- Hf$_{3}$CN$_{2}$ (C2/m, no. 12), ordered C2/m structure with 44% unlike-atom pairs: DFT-r2SCAN E$_{f}$ -1.78 eV per atom
- intermetallic Mg$_{4}$Ag$_{3}$Au (Im$\bar{3}$m, no. 229), biaxially strained by -2.25% in the (001) plane: rSCAN calculated band gap 0.00 eV
- lanthanum bismuth aluminum oxide LaBiAl$_{2}$O$_{6}$ (I$\bar{4}$2m, no. 121): BLYP (remark: doubtful) directional harmonic mean hole mass ⟨1/m$_{h}$*⟩⁻¹ 1.323 m_e
- intermetallic CoAu$_{2}$Ag (Pmm2, no. 25): EAM (force field) (remark: without LO-TO splitting) highest optical phonon frequency at Γ 187 cm⁻¹
- Sr3V2O6 (C2/m): PBE+U cell length a 20.63 Å, unit cell dimension b 3.901 Å, cell parameter along the c axis 4.055 Å, conventional unit-cell parameter β 101.1 °
- PbLi$_{2}$NAs (P4/mmm, no. 123), (001) plane strained biaxially by +1%, remaining dimensions unchanged: DFT-PBE density of states within about 0.2 eV of the Fermi energy 0.599 states/eV per atom, E$_{strained}$ − E$_{unstrained}$ 1.324 meV per atom, average of the two in-plane principal stresses (tension taken as positive) 1.431 GPa
- intermetallic Pt$_{3}$Cu (Pmmm, no. 47), under 2.5 GPa: DFT-PBE wavenumber of the lowest-lying optical phonon at the Brillouin zone centre (negative if imaginary) 67.20 cm⁻¹
- ordered In$_{0.5}$Ga$_{0.5}$P (P3m1, no. 156): DFT-PBEsol elastic-constant Debye temperature T$_{D}$ 345.3 K
- ordered Mg$_{0.25}$Zn$_{0.75}$O (Cm, no. 8), uniaxial strain ε = +2% along [001]: DFT-PBE V/N 12.4 Å3/atom
- α-quartz GeO$_{2}$ (P3$_{1}$21, no. 152), uniaxial strain ε = +1.5% along [11$\bar{2}$0]: DFT-PBE cell length a 5.095 Å, cell parameter along the c axis 5.751 Å, ρ 3.994 g/cm^3, mean nearest-neighbour (NN) spacing 1.767 Å, shortest O–neighbor distance in the first coordination shell 1.767 Å, longest O bond length in the first coordination shell 1.772 Å [lab value: unstrained GeO2 (hexagonal, α-quartz type, P3121): density 4.228 g/cm³; unstrained GeO2 (α, quartz type (C8), P3121): a = 4.99, c = 5.65 Å]
- ZrSiC$_{2}$ (P3m1, no. 156), biaxially strained by -1% in the (0001) plane: MACE-MPA-0 (machine-learned potential) V/N 13.3 Å3/atom
- pre-perovskite TiPbO$_{3}$, biaxially strained by -0.75% in the (110) plane: DFT-r2SCAN calculated band gap 2.79 eV
- Sr2ZrTiO6 (I4/m): r2SCANh calculated smallest valence-to-conduction band gap at the same k-point 3.882 eV
- Tl2Y2S3O (Pm), -2% biaxial strain in the (001) plane: DFT-PBE directional harmonic mean hole mass ⟨1/m$_{h}$*⟩⁻¹ 0.425 m_e, E$_{strained}$ − E$_{unstrained}$ 7.050 meV per atom, average of the two in-plane principal stresses (tension taken as positive) -2.294 GPa
- intermetallic Cu$_{3}$Ni$_{2}$ (P4/mmm, no. 123): DFT-PBE (remark: doubtful) density of states within about 0.2 eV of the Fermi energy 0.925 states/eV per atom
- mercury zinc gallium sulfide HgZnGa$_{4}$S$_{8}$ (C2, no. 5): DFT-PBE V/N 22.3 Å3/atom